Within ωB97X-D3(BJ), gaseous BaH2⁺ (doublet, rearranged, cation of: barium dihydride) is found to have a Hirshfeld charge on Ba of 0.91 e, a Hirshfeld atomic charge of each H of 0.04 e, an integrated spin density on the Ba atom (Hirshfeld partitioning) of 0.98 and a Hirshfeld ρs per H atom of 0.01. Within r²SCAN+rVV10, the reaction Si-O + NH3 → Si-NH2 + H-O of one molecule with one Si-O bond in amorphous organosilicate dielectric (SiCOH) with a CH2 bridge fraction of 0.25 (model composition Si32C16O48H32) (single site picked for low TS energy, d(Si–O) = 1.62 Å, attacked Si coordination 4 O, leaving O coordination 2 Si, ∠Si–O–Si = 162°, results for the product) (remark: the glass is a bond-switching model) is found to have a Si–O distance (attacked atom to leaving atom) of 3.04 angstrom, a Si···N separation of the attacked centre and the guest molecule's N of 1.69 angstrom, a distance d(N–H) between the molecule's N and the H being transferred of 3.38 angstrom and a r(leaving O···transferred H) of 0.97 angstrom. Within RPBE ΔSCF on r²SCAN+rVV10 geometries, a C atom (bonded to 3 H and C) of intact adsorbed (1,3-cyclohexadiene)(methylcyclopentadienyl)iridium on Ir(111)-(2×2)-O (θ = 1/4, fcc sites) (adsorbed at a surface density of 0.98 × 10¹⁴ per cm²) (remark: its lab check passed, but had no case like this; the hole is probably overscreened in this small cell) is found to have a C 1s core-electron binding energy (CEBE) from EF on a scale anchored to one measured line of 286.03 eV. Within transition-state theory on r²SCAN+rVV10, the reaction O-H* + AlEt3 → O-AlEt2* + C2H6 (AlEt3 = triethylaluminium) on amorphous SiO2 with 4.1×10¹⁴ OH/cm² (in-plane cell area 1.45 nm², pressure of the gas 10 Pa) (remark: this method missed its lab check on sticking probabilities; one patch of a glass that a learned potential made; the slab has a lower form) is found to have an Arrhenius activation energy of the reaction from the adsorbed state at 250 °C of 0.16 eV, a log10 of the prefactor of the reaction from the adsorbed state in s⁻¹ at 250 °C of 13.3, a log10 of the first-order rate constant for reaction of the adsorbed species, in s⁻¹, at 250 °C of 11.8, a log kb (base 10, backward reaction, s⁻¹) at 250 °C of -6.1 and a log10 of the reaction probability at 250 °C of 0.0. A phosphorus substitutional on zinc (P_Zn) in zinc oxide (ZnO) (q = +3, defect density 1×10²⁰ cm⁻³, without phonon-carrier scattering) was studied in PBEsol (partly with r²SCAN force constants) + T-matrix and Boltzmann transport (remark: the same calculation in r2SCAN missed its lab check on dopants that give free carriers; the defect's scattering is probably a little low; the longest shear waves are probably too slow), where its avg. phonon-defect scattering rate (ΔIFC only, f = 0.5 THz) equals 0.079 ns⁻¹ and its avg. phonon-defect scattering rate (ΔIFC only, f = 1 THz) equals 1.1 ns⁻¹. Within PBEsol ΔSCF on r²SCAN+rVV10 geometries, a Cl atom (bonded to Al; one of 3 alike) of intact adsorbed AlCl3 on fluorinated MgO(111), with 13.1 bridging F per nm² (coverage 1.09 per nm²) (remark: not checked against measurements) is found to have a ΔEB(Cl 2p3/2) relative to Al-bonded Cl in AlCl3 gas of -2.04 eV. A Ga atom (bonded to 5 O; 3.17 Å from the defect) at an O vacancy (charge +2; the missing O was bonded to 2 In, 1 Ga and 1 Zn; nearest metals In at 2.3 Å, In at 2.3 Å, Zn at 2.5 Å, Ga at 2.9 Å and Ga at 3.2 Å) in InGaZnO4 with an amorphous structure was studied in DFT (r2SCAN) (remark: not checked against measurements; a learned potential made the glass; without the cell's charged background, about 0.2 eV higher per unit of positive charge; with the core hole its sign may differ), where its initial-state contribution to the Ga 1s binding energy shift from the average over Ga atoms in the defect-free film equals 0.45 eV and its initial-state chemical shift of the Ga 1s XPS binding energy from the same atom's defect-free value equals 0.12 eV. Zn on Si's site in β-Si3N4 (P63/m) (net spin 1 μB at charge +1 and 2 μB at charge 0) was studied in DD-r²SCAN (remark: the spin is unsure), where its donor level (+1/0) above Ev equals 0.25 eV and its donor level (+1/0) below Ec equals 6.70 eV. Within DFT (r2SCAN), W on C's site in C (Fd-3m) is found to have a nearest-neighbour W–C distance, charge state -1 of 1.86 angstrom and an off-centre displacement of the W atom at charge -1 of 0.01 angstrom. Within LAK + defect scattering theory, off-center C on Si's site in RhSi (P213) (remark: not checked against measurements; only the initial slope, as a whole at.% may add far less) is found to have a dilute-limit defect resistivity per at.% of 101 μΩ cm per at.%. Within ωB97M-V/SMD//B3LYP-D4, the aqueous cleavage of the Si-O bond of Si(CH3)(OH)2-OSiH3 (a cluster model of a low-k organosilicate) by OH⁻ (3 further explicit waters, etchant at 1 mol/L, associative path) (remark: this method missed its lab check) is found to have a Gibbs energy change ΔG for forming the prereaction complex from the separated reactants at 25 °C of -13.5 kJ/mol, a free energy of the Si–O bond-forming transition state TS1 relative to the isolated reactants at 25 °C of 49.0 kJ/mol, a Gibbs energy of the addition intermediate at 25 °C measured from the isolated reactants of 26.4 kJ/mol, a Gibbs energy at 25 °C of the second transition state, where the silicon–oxygen bond breaks, referenced to infinitely separated reactants of 36.5 kJ/mol and a ΔG(separated reactants → product complex) at 25 °C of -12.1 kJ/mol. a free-standing (211) film of 5 cation layers cut from antipolar orthorhombic (Pbca) HfO2 (indexed on a 10.0 × 5.2 × 5.0 Å cell, in-plane lattice relaxed, with areas as cut, bare) was studied in r²SCAN+rVV10 (remark: not checked against measurements), where its mean bond length in cation plane 1 from each surface, averaged over both sides equals 2.102 angstrom, its mean bond length in cation plane 2 from each surface, averaged over both sides equals 2.122 angstrom and its mean bond length in cation plane 3 from each surface, averaged over both sides equals 2.122 angstrom. Within DFT (r2SCAN), the recoil ejection of GeH2 from the surface of H-terminated Si0.5Ge0.5(100)-(2×1) (one H per dimer atom) after addition of 2.4 HF per nm² (kick along the outward normal to the group GeH2 as a whole, which has 1 Ge-Si and 1 Ge-Ge bonds to the surface and whose Ge lies 2.98 Å below the highest atom, 1.22 nm² cell at 0 K) (remark: Bader's method divides the host's own bonds unreliably) is found to have a pre-recoil Bader charge QB of the Ge that receives the kick of 0.45 e, a pre-recoil average Bader net charge of the germanium atoms bonded to it of -0.14 e and a pre-recoil average Bader net charge of the silicon atoms bonded to it of 0.16 e. Mg on Al's site (2.5 Å into the amorphous Al2O3 from the electrode's outer plane; nearest its centre are Mg at 0.0 Å, O at 1.9 Å and O at 2.0 Å) in a stack of amorphous Al2O3 between Mo(110) electrodes with 6.2 more O per nm² was studied in PBEsol on r²SCAN geometries (remark: atoms' shifts narrowly missed their lab check; one small model of the interface; the stack has a lower, rebuilt form), where its initial-state O 1s binding energy shift due to the defect, for a single atom 3.4 Å from the defect centre equals -0.04 eV, its initial-state Al 2p binding energy shift due to the defect, for a single atom 3.6 Å from the defect centre equals -0.48 eV and its initial-state Mo 3d binding energy shift due to the defect, for a single atom 3.7 Å from the defect centre equals -0.01 eV. In on Mo's site in free-standing monolayer 2H-MoTe2 was studied in hybrid DFT (HSE06) (remark: the spin is unsure; may be a broken-symmetry spin state; such sites, shapes and spins missed their lab check), where its total spin magnetization for charge state -1 equals 2 Bohr magnetons. Within CCSD(T)-corrected RPA+rSE//r²SCAN+rVV10, SiCl4 on a single free h-BN sheet (intact molecule, surface coverage 0.74 nm^-2) (remark: not checked against measurements) is found to have a ΔE_ads (negative means binding) of -0.34 eV. Within r²SCAN+rVV10, the removal of one surface atom as SiF2(g) on Si(110), with one H on each top Si atom, after adsorbing 3.2 HF per nm² (1.25 nm² cell) (remark: not checked against measurements; a rebuilt layer, which a real surface needn't reach; an upper bound) is found to have a lowest removal energy found among the sites, with any ligands supplied by the surface of 2.22 eV. Within ωB97M-V/C-PCM//B3LYP-D4, the aqueous cleavage of the Si-O bond of Si(CH3)3-OSi(OH)3 (a cluster model of a silylated oxide or low-k film) by H2SO4 (3 additional explicit water molecules, 1 M preassociated etchant, direct pathway without adduct formation) (remark: this method missed its lab check) is found to have a Gibbs energy change ΔG for forming the prereaction complex from the separated reactants at 25 °C of 15.0 kJ/mol, a relative free energy of the TS (Si-O formation, Si-O cleavage and 2 H transfers, separated reactants = 0, 25 °C) of 93.3 kJ/mol and a ΔG(separated reactants → product complex) at 25 °C of 21.6 kJ/mol. A surface Mo atom (bonded to 10 Mo, and to O of the adsorbate; level with the adsorbate-free surface's top heavy atom; one of 2 alike) beside intact adsorbed hexafluoroacetylacetone (enol) on clean Mo(110) (adsorbed at a surface density of 0.89 × 10¹⁴ per cm²) was studied in r²SCAN+rVV10, where its d_min(Mo–Mo) equals 2.62 angstrom, its longest Mo-Mo bond distance equals 3.20 angstrom and its interatomic distance of the Mo-O bond (substrate to adsorbate) equals 2.56 angstrom. Within r²SCAN-D4//ωB97X-D3(BJ), the gas-phase dissociative electron attachment e⁻ + IrHCl3 → IrCl3 + H⁻ (remark: not checked against measurements) is found to have an Eth (thermochemical, 0 K) of 1.99 eV. Hf0.5Zr0.5O2 in the polar orthorhombic Pca2_1 phase (ε = +2% (biaxial), (111) film, Hf16Zr16O64 SQS supercell, uniform P reversal, spacer and polar layers trading places) was studied in r²SCAN+rVV10 (remark: another path to the same state is lower), where its transition-state volume per cation equals 35.89 Å^3 and its calculated E_gap (at the transition state) equals 5.1 eV. Within rev-vdW-DF2, NH2 on Cp-precovered Rh(111) (1.9 Cp/nm²) (lateral cell area: 1.57 nm²) (remark: this method missed its lab check on clean surfaces) is found to have a formation energy (reference species: NH3(g), H2(g)) of -0.32 eV. Within HSE06 on r²SCAN geometries, a Ga atom (neighbours O at 1.84, 1.84 and 1.94 Å; nearest metal Ga at 3.14 Å; 1.8 Å from the defect) with the most spin in its sphere at an O vacancy (charge +1; the missing O was bonded to 2 In and 1 Ga; nearest metals Ga at 1.8 Å, In at 2.5 Å, In at 2.5 Å, Zn at 2.9 Å and Ga at 3.0 Å) in amorphous 2:3:1 indium-gallium-zinc oxide (remark: a learned potential made the glass; it may ionize in a larger cell; this form is never the stable one in HSE06) is found to have a s-like net spin within the atom's PAW radius of 0.137 electrons, a np↑ − np↓ within the atomic PAW sphere of 0.100 electrons and an on-site d spin population (PAW sphere) of 0.008 electrons. Ta(N(CH3)2)3(NH3) adsorbed on N-terminated ε-TaN(10-11) was studied in r²SCAN+rVV10//rev-vdW-DF2 (remark: the same calculation in rev-vdW-DF2 missed its lab check), where its E_f (vs. Ta(s), CH4(g), NH3(g), H2(g)) equals 1.27 eV. Ti2Rh6B (Fm-3m) (r2SCAN structure) was studied in PBEsol + Boltzmann transport with a constant mean free path (remark: the same calculation in r2SCAN missed its lab check), where its low-field Hall coefficient R0 at T = 295 K equals 0.191 ×10⁻¹⁰ m³/C. gaseous WSF4 (name: tetrafluorosulfidotungsten) was studied in ωB97M-V//ωB97X-D3(BJ), where its W(5d) character of the attached electron's orbital at the anion's equilibrium geometry equals 72 %, its F(2p) character of the attached electron's orbital at the anion's equilibrium geometry equals 22 %, its contribution from outside the free atoms' occupied shells to the extra electron's orbital in the optimised anion equals 6 % and its r.m.s. radius of the attached electron's orbital in the geometry-optimised anion equals 1.3 angstrom. Within ωB97M-V//ωB97X-D3(BJ), gaseous SnMe2 (name: dimethyltin) is found to have a Sn(5p) character of the attached electron's orbital at the anion's equilibrium geometry of 96 % and a r.m.s. radius of the attached electron's orbital in the geometry-optimised anion of 2.2 angstrom. Within ωB97X-D3(BJ), the reactant complex of the gas-phase ligand exchange RuF5 + BH3 → RuHF4 + BH2F (quartet) is found to have a B-F bond distance (bond that forms during the reaction) of 1.40 angstrom and a Mayer bond order of the B–F bond formed in the reaction of 0.83. BBB adsorbed on Si-terminated PtSi(011) (axes b < a < c) was studied in optB88-vdW//rev-vdW-DF2 (remark: the same calculation in rev-vdW-DF2 missed its lab check), where its formation energy (reference species: BH3(g), H2(g)) equals -0.35 eV. V_O near the interface of SiO2 and Si3N4, with SiO2 on top (d = 5.2 Å from interface 2 into a-SiO2, local coordination 2 × Si, EF = EV (a-Si3N4), μ ref. O2 molecule) was studied in DFT (r2SCAN) (remark: one site in one model; not checked against measurements), where its E^f (q = +1) equals 6.20 eV and its E^f (q = 0) equals 5.46 eV. Within RPBE, diffusion of Zn along the Σ9 (221)[1-10] symmetric tilt grain boundary of fcc Al (remark: the same calculation in r2SCAN missed its lab check) is found to have a migration energy of the Zn–vacancy pair on Al sites along [1-10] of 0.32 eV, a migration energy of the Zn–vacancy pair on Al sites along [11-4] of 0.41 eV, a migration activation energy Em of interstitial(cy) Zn parallel to [1-10] of 0.35 eV and a migration activation energy Em of interstitial(cy) Zn parallel to [11-4] of 0.68 eV. Within r²SCAN+rVV10, Zn/Hf co-doped rocksalt AlN with 12.5% Zn and 12.5% Hf on the cation sites (0 GPa, Al36Zn6Hf6N48 quasirandom supercell, single configuration) is found to have an effective coordination of Al atoms of 5.8, an average bond length of Al of 2.045 angstrom, an effective coordination of Hf atoms of 5.9, an average bond length of Hf of 2.141 angstrom, an effective coordination of Zn atoms of 5.8 and an average bond length of Zn of 2.151 angstrom.